DFT results

With r²SCAN+rVV10 shifted to the HSE06 gap, we obtain for monoclinic Sc$_{2}$GeTe$_{4}$ in C2/m a n(0) of 3.74, an electronic contribution to the dielectric constant of 14.0, a 589 nm refractive index of 5.28, a long-wavelength birefringence of 0.189, an optical birefringence at 589 nm of 1.243 and an E$_{onset}$ (direct absorption, α = 1/μm) of 1.27 eV.
With r²SCAN+U shifted to the HSE06 gap, we obtain for trigonal actinium cobalt rhodium oxide AcCoRhO$_{6}$ in P312 a calculated excess of the optical onset over the energy gap of 0.35 eV, an E$_{onset}$ (direct absorption, α = 10/μm) of 1.27 eV, an α$_{direct}$ at λ = 589 nm of 26 per μm and an ideal solar conversion efficiency of a 0.5 micron thick PV cell without phonon-assisted absorption of 19.1 %.
With r²SCAN+rVV10, we obtain for rhombohedral cesium sodium bismuth chloride in R-3 a V$_{zz}$(Cs) of 0.38 ×10²¹ V/m², a Cs quadrupolar asymmetry parameter η$_{Q}$ of 0.00, an absolute value of eQV_zz/h at the cesium nucleus of 0.032 MHz, a highest nuclear quadrupole resonance frequency of cesium of 0.007 MHz, a V$_{zz}$(Na) of 0.03 ×10²¹ V/m² and a Na quadrupolar asymmetry parameter η$_{Q}$ of 0.00.
Calculations on monoclinic Ca-Cu-Sn compound Ca$_{6}$Cu$_{2}$Sn$_{7}$ in C2/m with r²SCAN yield an average Bader volume per Ca atom of 15.5 Å^3, an average Bader volume per Cu atom of 18.3 Å^3 and an average Bader volume per Sn atom of 38.5 Å^3.
Calculations on RbCa2Br5 in Immm with r²SCAN+rVV10 yield an average volume per atom of 31.2 A^3/atom.
Calculations on rhombohedral La-Pt-Zn compound LaPt$_{2}$Zn in R-3m with r²SCAN yield a La 5d PDOS per atom integrated over occupied states of 2.1, a lanthanum 5d band centre (filled states only, Fermi level at zero) of -2.77 eV, a La 4f PDOS per atom integrated over occupied states of 0.2, a lanthanum 4f band centre (filled states only, Fermi level at zero) of -2.13 eV, a Pt 5d PDOS per atom integrated over occupied states of 9.1 and a platinum 5d band centre (filled states only, Fermi level at zero) of -3.06 eV.
With r²SCAN+rVV10 shifted to the HSE06 gap, we obtain for triclinic C$_{9}$H$_{6}$Br$_{2}$Cl$_{2}$N$_{4}$O$_{2}$ in P-1 a n(0) of 1.93, an electronic contribution to the dielectric constant of 3.71, a 589 nm refractive index of 1.97, a long-wavelength birefringence of 0.551, an optical birefringence at 589 nm of 0.990 and an E$_{onset}$ (direct absorption, α = 1/μm) of 1.80 eV.
With r²SCAN+rVV10, we obtain for monoclinic C$_{13}$H$_{8}$F$_{2}$N$_{4}$S in C2/c an average Bader volume per C atom of 10.1 Å^3, an average Bader volume per H atom of 6.5 Å^3, an average Bader volume per N atom of 11.7 Å^3, an average Bader volume per S atom of 31.6 Å^3 and an average Bader volume per F atom of 15.8 Å^3.
With r²SCAN+rVV10, we obtain for monoclinic strontium copper thorium selenide Sr$_{2}$Cu$_{2}$ThSe$_{5}$ in C2/m an absolute value of eQV_zz/h at the copper nucleus of 5.81 MHz, a highest nuclear quadrupole resonance frequency of copper of 2.90 MHz, a V$_{zz}$(Th) of -13.8 ×10²¹ V/m², a Th quadrupolar asymmetry parameter η$_{Q}$ of 0.85, an absolute value of eQV_zz/h at the thorium nucleus of 1036 MHz and a highest nuclear quadrupole resonance frequency of thorium of 281 MHz.
Calculations on tetragonal lanthanum nickel phosphide LaNiP in I4$_{1}$md with r²SCAN yield an Im ε$_{inter}$ at ħω = 0.5 eV of 14, an Im ε$_{inter}$ at ħω = 0.75 eV of 15, an Im ε$_{inter}$ at ħω = 1 eV of 29, an Im ε$_{inter}$ at ħω = 1.25 eV of 26, an Im ε$_{inter}$ at ħω = 1.5 eV of 16 and an Im ε$_{inter}$ at ħω = 2 eV of 17.
With r²SCAN, we obtain for orthorhombic sodium aluminum boride NaAlB$_{14}$ in Imma a non-SOC r2SCAN band gap of 1.78 eV.
With HSE06, we obtain for monoclinic HgPb$_{2}$O$_{2}$Cl$_{2}$ in C2/m a calculated band gap of 3.19 eV.
With r²SCAN+rVV10, we obtain for monoclinic C$_{7}$H$_{11}$CuI$_{2}$N$_{2}$ in C2/m a nearest-neighbour bond length d(N–H) of 1.02 Å, a nearest-neighbour bond length d(H–C) of 1.08 Å, a nearest-neighbour bond length d(N–C) of 1.34 Å, a distance between nearest carbon atoms of 1.37 Å, a nearest-neighbour bond length d(Cu–I) of 2.61 Å and a nearest-neighbour bond length d(H–I) of 2.64 Å.
Calculations on orthorhombic manganese platinum germanide MnPtGe in Pnma with r²SCAN yield a formation enthalpy of -0.48 eV atom⁻¹.
With r²SCAN, we obtain for tetragonal La-Pd-Pt-Ga compound La$_{2}$PdPt$_{3}$Ga$_{4}$ in P-4m2 a nearest-neighbour bond length d(Pt–Ga) of 2.49 Å, a nearest-neighbour bond length d(Pd–Ga) of 2.53 Å and a nearest-neighbour bond length d(La–Pt) of 3.32 Å.
Calculations on Ag5Sn2Te7 in C2 with r²SCAN+rVV10 yield a formation enthalpy of -0.11 eV atom⁻¹.